compound & symmetry & theory & remark & formation energy [eV/atom] \\
\hline
MnCu2SiS4 & Pmn21 & PBEsol & - & -0.52 \\
HfPt8 & I4/mmm & PBEsol & - & -0.53 \\
MgY2GeN4 & I-42m & vdW-DF-cx & - & -1.21 \\
VCr3 & Immm & r2SCAN & - & 0.13 \\
Au3TaSSe3 & R3m & LDA & doubtful: it includes the strain energy of another functional's geometry & -0.29 \\
KRbLaYS4 & P2/m & HSE06 & - & -2.08 \\
LiGeP & P3m1 & RPA@r2SCAN & - & -0.32 \\
IrCuZn4Si2 & P-6m2 & HSE06 & doubtful: it includes the strain energy of another functional's geometry & -0.17 \\
HgCd2Se3 & Cc & r2SCAN+SOC & doubtful: it includes the strain energy of another functional's geometry & -0.60 \\
antiperovskite Co3AlC & - & r2SCAN & - & -0.12 \\
MoTiSiGe3 & C2 & optB88-vdW & - & -0.13 \\
ordered In0.2Ga0.8Sb & I-4 & r2SCAN & - & -0.23 \\
La2Si2O7 & C2/m & MACE-MPA-0+D3(BJ) (machine-learned potential) & - & -3.42 \\
CsSrCl3 & P4/mbm & LDA & doubtful: it includes the strain energy of another functional's geometry & -2.47 \\
Pd3Ag3Sn2 & P-6m2 & r2SCAN+rVV10 & - & -0.24 \\
LaTi2Si4 & I4/mmm & SCAN & doubtful: it includes the strain energy of another functional's geometry & -0.49 \\